First-principles data

Pm2O3 in C2/m by r2SCAN → frequency of the strongest IR mode 233 cm⁻¹, intensity of the strongest infrared line 761 km/mol, total IR intensity 4362 km/mol, ω_LO,max 601 cm⁻¹
BiMn2O2(PO4) in Pnma by r²SCAN+U and HSE06 → frequency of the strongest IR mode 961 cm⁻¹, intensity of the strongest infrared line 1157 km/mol, total IR intensity 7084 km/mol, ω_LO,max 1120 cm⁻¹
half-Heusler VCoSn in F-43m by r2SCAN → frequency of the strongest IR mode 266 cm⁻¹, intensity of the strongest infrared line 2619 km/mol, total IR intensity 3172 km/mol, ω_LO,max 330 cm⁻¹
InTe (indium(II) telluride) in P6_3/mmc by r²SCAN+rVV10 and r²SCAN → frequency of the strongest IR mode 144 cm⁻¹, intensity of the strongest infrared line 170 km/mol, total IR intensity 187 km/mol, ω_LO,max 167 cm⁻¹
YBr3 in R-3 by r²SCAN+rVV10 and r²SCAN → frequency of the strongest IR mode 177 cm⁻¹, intensity of the strongest infrared line 389 km/mol, total IR intensity 553 km/mol, ω_LO,max 246 cm⁻¹
Suzuki-type Li6VCl8 by r²SCAN+U and HSE06 → frequency of the strongest IR mode 187 cm⁻¹, intensity of the strongest infrared line 2592 km/mol, total IR intensity 4480 km/mol, ω_LO,max 372 cm⁻¹
InGa7N8 in Cm by r2SCAN → frequency of the strongest IR mode 514 cm⁻¹, intensity of the strongest infrared line 4838 km/mol, total IR intensity 14636 km/mol, ω_LO,max 725 cm⁻¹
hawleyite (cadmium monosulfide) by r2SCAN → frequency of the strongest IR mode 228 cm⁻¹, intensity of the strongest infrared line 564 km/mol, total IR intensity 564 km/mol, ω_LO,max 293 cm⁻¹ [measured: zone-centre LO phonon = 305 cm⁻¹ (zincblende, approximate)]
Li2ZrF6 (dilithium hexafluorozirconate) in C2/c by r2SCAN → frequency of the strongest IR mode 237 cm⁻¹, intensity of the strongest infrared line 536 km/mol, total IR intensity 3361 km/mol, ω_LO,max 684 cm⁻¹
InTaO4 in C2/m by r2SCAN → frequency of the strongest IR mode 507 cm⁻¹, intensity of the strongest infrared line 1885 km/mol, total IR intensity 6604 km/mol, ω_LO,max 996 cm⁻¹
YBiFe2O6 in R3 by r²SCAN+U and HSE06 → frequency of the strongest IR mode 275 cm⁻¹, intensity of the strongest infrared line 3677 km/mol, total IR intensity 11288 km/mol, ω_LO,max 664 cm⁻¹
Nd3WO6(BO3) in P6_3 by r2SCAN → frequency of the strongest IR mode 1314 cm⁻¹, intensity of the strongest infrared line 2404 km/mol, total IR intensity 13322 km/mol, ω_LO,max 1349 cm⁻¹
cubic Cr3B7O13Br boracite by r²SCAN+U and HSE06 → frequency of the strongest IR mode 965 cm⁻¹, intensity of the strongest infrared line 10367 km/mol, total IR intensity 21605 km/mol, ω_LO,max 1250 cm⁻¹
CrTiO3 in P1 by r²SCAN+U and HSE06 → frequency of the strongest IR mode 479 cm⁻¹, intensity of the strongest infrared line 1433 km/mol, total IR intensity 4917 km/mol, ω_LO,max 734 cm⁻¹
CdSe (cadmium(II) selenide) in P4_2/mnm by r²SCAN+rVV10 and r²SCAN → frequency of the strongest IR mode 159 cm⁻¹, intensity of the strongest infrared line 108 km/mol, total IR intensity 304 km/mol, ω_LO,max 221 cm⁻¹ [measured: CdSe (hexagonal, P63mc): zone-centre LO phonon = 218 cm⁻¹ (infrared lattice spectra)]
Y2Ge2O7 (yttrium digermanate) in P4_32_12 by r2SCAN → frequency of the strongest IR mode 676 cm⁻¹, intensity of the strongest infrared line 1709 km/mol, total IR intensity 7984 km/mol, ω_LO,max 896 cm⁻¹
CaLaGa3OS6 in P2_1 by r2SCAN → frequency of the strongest IR mode 419 cm⁻¹, intensity of the strongest infrared line 533 km/mol, total IR intensity 5414 km/mol, ω_LO,max 648 cm⁻¹
VO2 (vanadium(IV) oxide) in I4/m by r²SCAN+U and HSE06 → frequency of the strongest IR mode 471 cm⁻¹, intensity of the strongest infrared line 1645 km/mol, total IR intensity 4921 km/mol, ω_LO,max 849 cm⁻¹
ErBi2O4I in P4/mmm by r2SCAN → frequency of the strongest IR mode 257 cm⁻¹, intensity of the strongest infrared line 4628 km/mol, total IR intensity 7464 km/mol, ω_LO,max 526 cm⁻¹
BaAg2SnSeS3 in P1 by r²SCAN+rVV10 and r²SCAN → frequency of the strongest IR mode 349 cm⁻¹, intensity of the strongest infrared line 301 km/mol, total IR intensity 1794 km/mol, ω_LO,max 367 cm⁻¹
CaMg3O4 in Pmmm by r2SCAN → frequency of the strongest IR mode 230 cm⁻¹, intensity of the strongest infrared line 1238 km/mol, total IR intensity 5141 km/mol, ω_LO,max 701 cm⁻¹
Al2CTe in I-42d by r2SCAN → frequency of the strongest IR mode 662 cm⁻¹, intensity of the strongest infrared line 1756 km/mol, total IR intensity 4325 km/mol, ω_LO,max 775 cm⁻¹
BaGa2Se4 in Cccm by r²SCAN+rVV10 and r²SCAN → frequency of the strongest IR mode 214 cm⁻¹, intensity of the strongest infrared line 525 km/mol, total IR intensity 1307 km/mol, ω_LO,max 279 cm⁻¹
Bi2O2(SeO4) in Ccce by r2SCAN → frequency of the strongest IR mode 859 cm⁻¹, intensity of the strongest infrared line 1208 km/mol, total IR intensity 8304 km/mol, ω_LO,max 924 cm⁻¹
NaTiF4 in Pbcn by r²SCAN+U and HSE06 → frequency of the strongest IR mode 576 cm⁻¹, intensity of the strongest infrared line 400 km/mol, total IR intensity 1801 km/mol, ω_LO,max 691 cm⁻¹
Zn3Ta2O8 in C2/c by r2SCAN → frequency of the strongest IR mode 441 cm⁻¹, intensity of the strongest infrared line 1390 km/mol, total IR intensity 11784 km/mol, ω_LO,max 816 cm⁻¹
SnMoO4 in I4_1md by r²SCAN+U and HSE06 → frequency of the strongest IR mode 461 cm⁻¹, intensity of the strongest infrared line 1643 km/mol, total IR intensity 6721 km/mol, ω_LO,max 731 cm⁻¹
TiTaSbO6 in P-1 by r2SCAN → frequency of the strongest IR mode 659 cm⁻¹, intensity of the strongest infrared line 1729 km/mol, total IR intensity 15600 km/mol, ω_LO,max 897 cm⁻¹
ScGaMoO6 in P4_2nm by r2SCAN → frequency of the strongest IR mode 179 cm⁻¹, intensity of the strongest infrared line 3275 km/mol, total IR intensity 14904 km/mol, ω_LO,max 823 cm⁻¹
Sr2InOsO6 in P21/c by r²SCAN and HSE06 → frequency of the strongest IR mode 574 cm⁻¹, intensity of the strongest infrared line 1755 km/mol, total IR intensity 9911 km/mol, ω_LO,max 739 cm⁻¹
LaPdSbO6 in P312 by r2SCAN → frequency of the strongest IR mode 493 cm⁻¹, intensity of the strongest infrared line 2288 km/mol, total IR intensity 6528 km/mol, ω_LO,max 682 cm⁻¹
Rb2MnP2S6 in P2_1/c by r²SCAN+rVV10 and HSE06 → frequency of the strongest IR mode 607 cm⁻¹, intensity of the strongest infrared line 634 km/mol, total IR intensity 2761 km/mol, ω_LO,max 643 cm⁻¹